Computed values

crystal  space group  system  method  remark  result
Y3Co2Al9  Immm, No. 71  V_Al^{0} (10-fold site), 28-atom host supercell, chemical potentials taken from the elemental phases  r²SCAN+rVV10+SOC  -  ΔEf 2.00 eV
TiMo8  C2/m  (100) surface, 18.0 Å film  r2SCAN  -  electron work function 3.98 eV
YCuSi  P6_3/mmc, No. 194  Al_Si, substitution level 1/8  HSE06  -  average DOS within approximately ±0.4 eV of the Fermi level 0.263 states/eV per atom
LiBaSb  P6_3/mmc, No. 194  Zn_Li, substitution level 1/8  rSCAN  doubtful: it includes the strain energy of another functional's geometry  substitutional energy 1.37 eV
Sc2CrH6(111)  Fm-3m, No. 225  3.7 Å slab  PBEsol  -  ionization energy 3.17 eV
RbAg3Se2  P-3m1  -  r2SCAN  -  bulk modulus K 14 GPa
InGaAl2Se6  Cm, No. 8  -  rev-vdW-DF2  -  calculated bandgap energy 0.71 eV
Pb4SnSTe4  Cm  (010) surface, 4.6 Å film  PET-OMAD-S (machine-learned potential)  -  E_surf 0.23 J/m²